First-principles data

PET-MAD-S 1.6 (machine-learned potential) gives Cs3 F4 Tl1 in R3m (-1% (0001) biaxial strain) a volume of 26.1 Å³/atom.

vdW-DF3-opt2 predicts that Mo1 Nb4 Ta1 in Cmmm (under uniaxial strain of -2% in the [100] direction) has a density of states within about 0.2 eV of the Fermi level of 1.195 states/eV per atom.

DFT (LDA) gives ZrSn2S2Se4 in P3m1 a formation energy of -0.75 eV/atom.

DFT-PBEsol predicts that ordered CaCuSb0.5As0.5 in Imma has a calculated band gap of 0.00 eV.

r2SCAN+D3(BJ)-ATM predicts that ordered Sn0.75Ge0.25O2 in P-4m2 (+2% (110) biaxial strain) has a volume of 13.0 Å³/atom.

DFT-PBEsol gives Ni1 Pd2 Ta1 in P4/mmm a density of states within about 0.2 eV of the Fermi level of 1.625 states/eV per atom, a mean Fermi velocity of 1.896 10⁵ m/s, a spin polarisation near the Fermi level of 8.05 %, a shear modulus (Hill average) of 36.85 GPa, a Young's modulus (Hill average) of 105.0 GPa and an elastic constant C11 of 297.8 GPa.

AM05 predicts that Ni3 W1 Zn2 in P4/mmm has a volume of 12.0 Å³/atom.

DFT-HSE06 predicts that Au1 Cd1 Cs2 I1 in P4/nmm (pressurized to 6 GPa) has a volume of 33.2 Å³/atom.

MACE-MPA-0 (machine-learned potential) gives Ga4AlN4As in I-4m2 (remark: doubtful: it relaxed to a cell whose proportions differ from the given one's by over 8%) a formation energy of -0.53 eV/atom.

DFT-HSE06 gives AgCu3O2 in P2 (on the lattice of InCu3O2) a calculated band gap of 1.56 eV.

DD-PBE0 gives Au1 Ga1 Hf1 in F-43m a calculated smallest direct gap of 1.093 eV.

PET-OMat-S (machine-learned potential) predicts that Co3 Ge2 Sn1 in P6/mmm has a bulk modulus of 146 GPa.

r2SCAN+D3(BJ) predicts that In3 Ti4 in P6/mmm has a formation energy of -0.10 eV/atom.

DFT-r2SCAN predicts that Co1 Ge2 in Cmce (+0.75% (001) biaxial strain) (remark: without LO-TO splitting) has a highest zone-center phonon of 287 cm-1.

DFT-HSE06 predicts that NaHTe in P21/m (remark: without LO-TO splitting) has a highest zone-center phonon of 2075 cm-1.

PET-MAD-S 1.6 (machine-learned potential) predicts that RhLi2Ga in P4/mmm (remark: without LO-TO splitting) has a highest zone-center phonon of 488 cm-1.

DFT-r2SCAN gives ordered MgAuAl0.25Ga0.75 in P-43m a density of states within about 0.4 eV of the Fermi level of 0.365 states/eV per atom, a highest zone-centre vibration of the computed cell of 283.4 cm⁻¹ and an energy of mixing from MgAuGa and MgAuAl in the F-43m structure of -1.622 meV/atom.

SCAN predicts that Cu2 O3 Sr1 in Cmmm has a density of states within about 0.4 eV of the Fermi level of 0.297 states/eV per atom.

DFT (LDA) predicts that Ag1 Ba1 Si3 in I4mm has a formation energy of -0.32 eV/atom.

AM05 predicts that ordered Rb0.5K0.5BrF in Cmcm has an electron effective mass of 1.10 m_e.

DFT-PBEsol predicts that Ga1 Mg1 Pt2 in P4/mmm has an elastic constant C13 of 141.4 GPa, an elastic constant C33 of 212.9 GPa, an elastic constant C44 of 73.43 GPa, a Drude plasma energy (mean over directions) of 6.416 eV, a Drude plasma energy (in the basal plane) of 6.180 eV and a Drude plasma energy (along c) of 6.865 eV.

PBEsol+D3 gives Au1 H2 Li1 in R-3m (under uniaxial strain of -3% in the [11-20] direction) a lowest optical phonon at the zone centre (negative if imaginary) of 264.4 cm⁻¹.

DFT (LDA) predicts that Cr2B in I4/mcm has a density of states within about 0.4 eV of the Fermi level of 0.804 states/eV per atom.

HISS gives TiNiGe in Pnma (+0.75% biaxial strain in the (001) plane) a volume of 13.5 Å³/atom.

DFT-HSE06 predicts that Al1 C1 Co2 Fe1 in P4/mmm (+2% biaxial (100) strain at constant perpendicular cell length) (remark: doubtful: the reference from which the result counts may be unsound) has a lowest optical phonon at the zone centre (negative if imaginary) of -75.62 cm⁻¹.

DFT-HSE06 predicts that Co2 W1 in Fd-3m (in the unit cell of TaCo2) has a calculated band gap of 0.00 eV.

WC gives Ge2 Hf1 Nb1 in Imm2 (in the unit cell of HfMoGe2) a calculated band gap of 0.00 eV.

DFT-PBEsol predicts that ordered In0.5Ga0.5As0.75P0.25 in C2 has a formation energy of -0.26 eV/atom.

HISS gives Y4Hf3ZrP4 in C2/m a volume of 20.7 Å³/atom.

EAM (force field) gives Ta3W4Mo in Pmm2 a bulk modulus of 238 GPa.

rigid-ion Morse (force field) gives ordered Si0.125Ge0.875O2 in P1 a volume of 13.8 Å³/atom.

rVV10 predicts that SrAlPd2Ga in I-4m2 has a density of states within about 0.2 eV of the Fermi level of 0.513 states/eV per atom.